Compound & Symmetry & System & Method & Remark & Largest eigenvalue of κ$_{lat}$ (r2SCAN+U, phonon BTE, T = 700 K) [W m⁻¹ K⁻¹] & r2SCAN+U BTE mean phonon thermal conductivity at 700 K neglecting phonon-isotope scattering [W m⁻¹ K⁻¹] & Lattice thermal conductivity along the a axis at 700 K from the Boltzmann transport equation with r2SCAN+U [W m⁻¹ K⁻¹] & κ$_{lat}$,b (700 K, BTE, r²SCAN+U) [W m⁻¹ K⁻¹] & c-axis lattice thermal conductivity at 700 K from the Boltzmann transport equation with r2SCAN+U [W m⁻¹ K⁻¹] \\
\hline
manganese dioxide (MnO$_{2}$) & I4/m & temperature: 700, grain: 20 & r²SCAN+U & without scattering by spins & 36.98 & 20.45 & 12.16 & 12.16 & 36.98 \\